Calculated properties

Compound; Space group; System; Theory; Remark; Cubic forces at classical thermal displacements percent of harmonic; Four phonon percent of heat carrying phonons scattering; Tunnelling percent of conductivity
monoclinic SnSiO3; P2/c; 600 K; r2SCAN; -; 19; 33; 71
orthorhombic Na2GeO3; Cmc2_1; 600 K; r2SCAN; -; 26; 18; 21
La2Hf2O5Te2; I4/mmm; at 600 K; r2SCAN+rVV10; -; 22; 13; 8
monoclinic V2MoF8; C2/m; 600 K; r2SCAN+U; -; 28; 17; 21
trigonal MgZnSeS; P3m1; 300 K; r2SCAN; -; 22; 13; 0.00
1:2 ordered perovskite Ba3CoNb2O9; -; 600 K; r2SCAN+U; -; 21; 12; 26
AlTaO4; P21/c; at 600 K; r2SCAN; -; 18; 13; 18
trigonal Rb6O2Se; P31m; 300 K; r2SCAN+rVV10; -; 27; 13; 24
rhombohedral RbLaS2; R-3m; 300 K; r2SCAN+rVV10; -; 21; 9; 2
orthorhombic PrYbSe3; Cmcm; 300 K; r2SCAN+rVV10; -; 19; 13; 5
tetragonal CaYbH2Cl2; P4mm; 600 K; r2SCAN; -; 26; 17; 14
clinopyroxene NaInGe2O6; -; 600 K; r2SCAN; -; 22; 26; 34
orthorhombic Mo2C; -; 600 K; r2SCAN; -; 19; 9; 1
monoclinic In7GaO12; C2/c; 600 K; r2SCAN; -; 22; 6; 21
rhombohedral HgGa4Sb4Te; R3m; 600 K; r2SCAN+rVV10; -; 26; 37; 11
NbAu2; P6/mmm; at 300 K; r2SCAN; These force constants put the top of the spectrum at 198 cm⁻¹, where frozen waves give 189, so the fit is doubtful; 17; 13; 1
monoclinic GeAsSe; C2/m; 300 K; r2SCAN+rVV10; -; 16; 15; 1
calcium ferrite-type MgAl2O4; Pnma; at 300 K; r2SCAN; -; 11; 10; 11
rhombohedral CaLaNS; R3m; 300 K; r2SCAN; -; 15; 9; 3
monoclinic BaMn(AsO4)2; C2/m; 600 K; r2SCAN+U; -; 21; 27; 34
monoclinic LaBiSe3; P2_1/m; 300 K; r2SCAN+rVV10; -; 20; 6; 14
D0a TaNi3; -; 300 K; r2SCAN; -; 14; 4; 2
monoclinic CaLa2PtO6; P2_1/c; 300 K; r2SCAN; -; 16; 9; 10
orthorhombic NaGe2N3; Cmc2_1; 600 K; r2SCAN; -; 20; 13; 4
CrPSe3S; C2/m; at 300 K; r2SCAN+rVV10; -; 17; 5; 1
14H-SiC; P3m1; 600 K; r2SCAN; -; 14; 3; 2
hexagonal MoSeS; P-6m2; 600 K; r2SCAN+rVV10; -; 17; 5; 0.00
Lu2CCl2; R-3m; at 600 K; r2SCAN+rVV10; -; 23; 9; 2
Nb2RuPtSn2; I-42d; at 300 K; r2SCAN; -; 13; 3; 2
monoclinic Ac2(CN2)S2; C2/m; 600 K; r2SCAN; -; 22; 10; 7
VO; Pmmn; at 300 K; r2SCAN+U; -; 17; 6; 0.00
trigonal Ba2MgF6; P-3m1; 300 K; r2SCAN; -; 17; 15; 17